First-principles data

Rb7ZrP4 (#31) by r²SCAN+rVV10 => Zr-4d N(EF) per eV per Zr atom 0.043, P-3p N(EF) per eV per P atom 2.16
Sc4ZrCo (#12) by r2SCAN => Sc-3d N(EF) per eV per Sc atom 0.74, Zr-4d N(EF) per eV per Zr atom 1.24, Co-3d N(EF) per eV per Co atom 0.22
Sc4IrAu3 (#123) by r2SCAN => Sc-3d N(EF) per eV per Sc atom 0.68, Ir-5d N(EF) per eV per Ir atom 0.67, Au-5d N(EF) per eV per Au atom 0.11
La2Fe17C2 (C2/m) by r2SCAN => La-5d N(EF) per eV per La atom 0.48, La-4f N(EF) per eV per La atom 0.079, Fe-3d N(EF) per eV per Fe atom 0.43, C-2p N(EF) per eV per C atom 0.42
Zr4W2Al3C3 (C2/c) by r2SCAN => Zr-4d N(EF) per eV per Zr atom 0.48, W-5d N(EF) per eV per W atom 0.54, Al-3p N(EF) per eV per Al atom 0.13, C-2p N(EF) per eV per C atom 0.065
Ca3In12Sn (#123) by r2SCAN => Ca-3d N(EF) per eV per Ca atom 0.42, In-5s N(EF) per eV per In atom 0.11, In-5p N(EF) per eV per In atom 0.34, Sn-5s N(EF) per eV per Sn atom 0.11, Sn-5p N(EF) per eV per Sn atom 0.41
Zr4CuGa (#124) by r2SCAN => Zr-4d N(EF) per eV per Zr atom 1.14, Cu-3d N(EF) per eV per Cu atom 0.14, Ga-4s N(EF) per eV per Ga atom 0.036, Ga-4p N(EF) per eV per Ga atom 0.34
Mg5Ag2Ga12 (#12) by r2SCAN => Ag-4d N(EF) per eV per Ag atom 0.079, Ga-4s N(EF) per eV per Ga atom 0.10, Ga-4p N(EF) per eV per Ga atom 0.30
MoFeAs (Pnma) by r2SCAN => Mo-4d N(EF) per eV per Mo atom 0.90, Fe-3d N(EF) per eV per Fe atom 0.49, As-4s N(EF) per eV per As atom 0.017, As-4p N(EF) per eV per As atom 0.059
PdCu3Zn4 (P4/mmm) by r2SCAN => Pd-4d N(EF) per eV per Pd atom 0.19, Cu-3d N(EF) per eV per Cu atom 0.075, Zn-3d N(EF) per eV per Zn atom 0.008
Sr2Ag4Al3 (#69) by r2SCAN => Sr-4d N(EF) per eV per Sr atom 0.63, Ag-4d N(EF) per eV per Ag atom 0.048, Al-3p N(EF) per eV per Al atom 0.45
Au6InAl (#12) by r2SCAN => Au-5d N(EF) per eV per Au atom 0.089, In-5s N(EF) per eV per In atom 0.20, In-5p N(EF) per eV per In atom 0.37, Al-3p N(EF) per eV per Al atom 0.29
Nb2Fe5AlB2 (#127) by r2SCAN => Nb-4d N(EF) per eV per Nb atom 0.23, Fe-3d N(EF) per eV per Fe atom 0.42, Al-3p N(EF) per eV per Al atom 0.053, B-2p N(EF) per eV per B atom 0.052
Pd7AuSb2 (#139) by r2SCAN => Pd-4d N(EF) per eV per Pd atom 0.25, Au-5d N(EF) per eV per Au atom 0.20, Sb-5s N(EF) per eV per Sb atom 0.059, Sb-5p N(EF) per eV per Sb atom 0.42
Ba2Pd6AgB (#166) by r2SCAN => Ba-5d N(EF) per eV per Ba atom 0.21, Pd-4d N(EF) per eV per Pd atom 0.10, Ag-4d N(EF) per eV per Ag atom 0.041, B-2p N(EF) per eV per B atom 0.34
SrPtSn2 (#11) by r2SCAN => Sr-4d N(EF) per eV per Sr atom 0.36, Pt-5d N(EF) per eV per Pt atom 0.25, Sn-5s N(EF) per eV per Sn atom 0.050, Sn-5p N(EF) per eV per Sn atom 0.38
SnSb3Se6 (#11) by r²SCAN+rVV10 => Sn-5s N(EF) per eV per Sn atom 0.27, Sn-5p N(EF) per eV per Sn atom 0.11, Sb-5s N(EF) per eV per Sb atom 0.13, Sb-5p N(EF) per eV per Sb atom 0.042, Se-4p N(EF) per eV per Se atom 0.36
La8GeAs3Te4 (#166) by r²SCAN+rVV10 => La-5d N(EF) per eV per La atom 0.63, La-4f N(EF) per eV per La atom 0.088, Ge-4s N(EF) per eV per Ge atom 0.002, Ge-4p N(EF) per eV per Ge atom 0.12, As-4s N(EF) per eV per As atom 0.002, As-4p N(EF) per eV per As atom 0.062
CuVTe2 (#11) by r2SCAN => Cu-3d N(EF) per eV per Cu atom 0.023, V-3d N(EF) per eV per V atom 0.36, Te-5s N(EF) per eV per Te atom 0.006, Te-5p N(EF) per eV per Te atom 0.064
EuZrS3 (Pnma) by r2SCAN => Eu-5d N(EF) per eV per Eu atom 0.021, Eu-4f N(EF) per eV per Eu atom 2.09, Zr-4d N(EF) per eV per Zr atom 0.057, S-3p N(EF) per eV per S atom 0.017
Ti6AuGa5 (#71) by r2SCAN => Ti-3d N(EF) per eV per Ti atom 0.72, Au-5d N(EF) per eV per Au atom 0.11, Ga-4s N(EF) per eV per Ga atom 0.012, Ga-4p N(EF) per eV per Ga atom 0.14
La5Ir2Sb (#140) by r2SCAN => La-5d N(EF) per eV per La atom 0.84, La-4f N(EF) per eV per La atom 0.087, Ir-5d N(EF) per eV per Ir atom 0.22, Sb-5s N(EF) per eV per Sb atom 0.029, Sb-5p N(EF) per eV per Sb atom 0.17
Sc2GaSi (#11) by r2SCAN => Sc-3d N(EF) per eV per Sc atom 0.93, Ga-4s N(EF) per eV per Ga atom 0.009, Ga-4p N(EF) per eV per Ga atom 0.26, Si-3p N(EF) per eV per Si atom 0.16
ZnGa3Al (P-1) by r2SCAN => Zn-3d N(EF) per eV per Zn atom 0.012, Ga-4s N(EF) per eV per Ga atom 0.097, Ga-4p N(EF) per eV per Ga atom 0.26, Al-3p N(EF) per eV per Al atom 0.19